Calculated properties

| crystal | space group | system | theory | remark | result |
|---|---|---|---|---|---|
| thorium nickel antimonide Th$_3$Ni$_3$Sb$_4$ | R3m | (10$\bar{1}$1) slab, alternate slab termination, spin-restricted | DFT-r2SCAN | may be polar | γ$_{surf}$ 0.69 J m⁻² |
| potassium lanthanum telluride KLa$_2$Te$_3$ | P$\bar{3}$m1 | - | DFT-r2SCAN | - | surface energy of the most stable facet and termination 0.39 J m⁻²; electron work function for the energetically most favorable surface orientation and termination 0.95 eV |
| NaMg$_{26}$Se$_{26}$I | F$\bar{4}$3m | - | HSEsol | - | cell volume per atom 26.4 Å3/atom |
| neodymium rhodium bismuth antimonide Nd$_{32}$RhBi$_{15}$Sb$_{16}$ | Pm$\bar{3}$m | - | DFT-r2SCAN | - | heat of formation -1.29 eV atom⁻¹ |